Within DFT (PBEsol), orthorhombic Sn2SiC in Pmn21 is found to have a cell volume per atom of 18.7 Å^3/atom.

Within DFT (PBEsol), rhombohedral LuInScAlO6 in R3 is found to have a cell volume per atom of 11.5 Å^3/atom.